First-principles data

Crystal  Symmetry  System  Method  Remark  Result
HfSiO4  I41/amd  Si on Hf's site next to Si on Hf's site, charge +1, spin 1/2, about C1 symmetry, nucleus: O with 1 Si at 1.70 Å and 1 Hf at 2.35 Å, with the most spin  r2SCAN on HSE06 geometries  -  ¹⁷O quadrupole coupling constant -13.0 MHz; Voronoi spin population of the atom 0.792 electrons
baddeleyite-type HfO₂  -  complex of tungsten replacing hafnium and barium replacing hafnium (WHf–BaHf), charge -1, spin 1/2, about C1 symmetry, nucleus: O with 1 W at 2.11 Å and 3 Hf at 2.20 to 2.30 Å, 2.11 Å from the atom with the most spin  DD-PBE0 on HSE06 geometries  the sign means little, as η is near 1  ¹⁷O quadrupole coupling constant -1.54 MHz
ZrSiO4  I41/amd  N on O's site next to N on O's site, charge +1, spin 1/2, about C1 symmetry, nucleus: O with 1 Si at 1.62 Å and 2 Zr at 2.09 to 2.42 Å, 2.64 Å from the atom with the most spin  r2SCAN on HSE06 geometries  a lower, rearranged state exists  ¹⁷O quadrupole coupling constant -2.91 MHz; Voronoi spin population of the atom 0.030 electrons
β-Ga₂O₃  No. 12  complex of germanium replacing gallium and calcium replacing gallium (GeGa–CaGa), charge +1, spin 1/2, on the Ga site with 4 O at a mean 1.84 Å and the Ga site with 6 O at a mean 2.00 Å, about C1 symmetry, nucleus: O with 3 Ga at 1.85 to 1.96 Å, 2.74 Å from the atom with the most spin  r2SCAN on HSE06 geometries  -  ¹⁷O quadrupole coupling constant 6.34 MHz; Voronoi spin population of the atom 0.061 electrons
HfZrO4  Pc  Au on Hf's site, polar orthorhombic phase, Hf and Zr in alternate (001) planes, charge 0, spin 1/2, about C1 symmetry, nucleus: O with 1 Au at 2.04 Å, 2 Zr at 2.20 to 2.31 Å and 1 Hf at 2.29 Å, 2.85 Å from the atom with the most spin  r2SCAN on HSE06 geometries  -  ¹⁷O quadrupole coupling constant -6.88 MHz; Voronoi spin population of the atom 0.024 electrons
hexagonal La₂O₃  -  complex of zirconium replacing lanthanum and nitrogen replacing oxygen (ZrLa–NO), charge +3, spin 1/2, on the O site with 4 La at a mean 2.39 Å, about C1 symmetry, nucleus: O with 1 Zr at 2.14 Å and 4 La at 2.70 to 2.94 Å, 2.73 Å from the atom with the most spin  r2SCAN on HSE06 geometries  -  ¹⁷O quadrupole coupling constant 1.21 MHz; Voronoi spin population of the atom 0.025 electrons
anatase TiO2  I41/amd  Bi on Ti's site, charge 0, spin 1/2, about D2d symmetry, nucleus: O with 2 Ti at 1.89 to 1.96 Å and 1 Bi at 2.11 Å, 2.11 Å from the atom with the most spin, mean of 4 alike  r2SCAN on HSE06 geometries  this charge is never the stable one  ¹⁷O quadrupole coupling constant -3.40 MHz; Voronoi spin population of the atom 0.077 electrons
alpha-quartz SiO2  P3221  interstitial K, charge 0, spin 1/2, about C1 symmetry, nucleus: O with 2 Si at 1.58 to 1.68 Å, 1.68 Å from the atom with the most spin  r2SCAN on HSE06 geometries  this charge is never the stable one  ¹⁷O quadrupole coupling constant -4.13 MHz; Voronoi spin population of the atom 0.104 electrons
monoclinic ZrO2  P21/c  Y on Zr's site next to interstitial H, charge -1, spin 1/2, about C1 symmetry, nucleus: O with 4 Zr at 2.15 to 2.26 Å, 3.87 Å from the atom with the most spin  r2SCAN on HSE06 geometries  this charge is never the stable one  ¹⁷O quadrupole coupling constant -0.54 MHz; Voronoi spin population of the atom 0.029 electrons
tetragonal SrTiO3  I4/mcm  Rh on Ti's site, charge 0, spin 1/2, about C1 symmetry, nucleus: O with 1 Rh at 1.94 Å, 1 Ti at 2.01 Å and 2 Sr at 2.64 to 2.66 Å, 1.94 Å from the atom with the most spin  r2SCAN on HSE06 geometries  some of the distortion may be the host's own  ¹⁷O quadrupole coupling constant -5.23 MHz; Voronoi spin population of the atom 0.098 electrons
rutile GeO₂  -  osmium replacing germanium (OsGe), charge 0, spin 1, about D2h symmetry, nucleus: O with 3 Ge at 1.86 to 1.93 Å, 3.47 Å from the atom with the most spin, mean of 4 alike  r2SCAN on HSE06 geometries  -  ¹⁷O quadrupole coupling constant 7.83 MHz; Voronoi spin population of the atom 0.002 electrons
wurtzite zinc oxide  P6$_3$mc  Zn-site Tc, charge +2, spin 1/2, about Cs symmetry, nucleus: O with 3 Zn at 2.02 Å and 1 Tc at 2.09 Å, 2.09 Å from the atom with the most spin  DD-PBE0 on HSE06 geometries  the ground state is unsure  ¹⁷O quadrupole coupling constant -2.09 MHz; Voronoi spin population of the atom 0.032 electrons
MgO  -  complex of boron replacing magnesium and aluminum replacing magnesium (BMg–AlMg), charge +1, spin 1/2, about Cs symmetry, nucleus: O with 1 B at 1.53 Å and 5 Mg at 2.09 to 2.38 Å, 1.53 Å from the atom with the most spin  r2SCAN on HSE06 geometries  -  ¹⁷O quadrupole coupling constant -4.27 MHz; Voronoi spin population of the atom 0.042 electrons
theta-Al₂O₃  -  complex of the oxygen vacancy and gallium replacing aluminum (VO–GaAl), charge +1, spin 1/2, on the Al site with 4 O at a mean 1.77 Å and the O site with 3 Al at a mean 1.83 Å, about Cs symmetry, nucleus: O with 2 Al at 1.75 to 1.87 Å and 1 Ga at 1.83 Å, 1.83 Å from the atom with the most spin, mean of 2 alike  r2SCAN on HSE06 geometries  this charge is never the stable one  ¹⁷O quadrupole coupling constant 4.93 MHz; Voronoi spin population of the atom 0.067 electrons
rutile SnO₂  -  manganese replacing tin (MnSn), charge -1, spin 2, about C2h symmetry, nucleus: O with 1 Mn at 1.95 Å and 2 Sn at 2.07 to 2.08 Å, 1.95 Å from the atom with the most spin, mean of 2 alike  r2SCAN on HSE06 geometries  -  ¹⁷O quadrupole coupling constant 6.52 MHz; Voronoi spin population of the atom -0.004 electrons
bixbyite In2O3  Ia-3  N on O's site next to N on O's site, charge +2, spin 1, about C2 symmetry, nucleus: O with 4 In at 2.13 to 2.25 Å, 3.5 Å from the atom with the most spin, mean of 2 alike  r2SCAN on HSE06 geometries  -  ¹⁷O quadrupole coupling constant 1.70 MHz; Voronoi spin population of the atom 0.012 electrons
cubic Y2O3  Ia-3  interstitial O next to interstitial O, charge +1, spin 1/2, about C1 symmetry, nucleus: O with 4 Y at 2.22 to 2.35 Å, 2.95 Å from the atom with the most spin  r2SCAN on HSE06 geometries  -  ¹⁷O quadrupole coupling constant 0.90 MHz; Voronoi spin population of the atom 0.024 electrons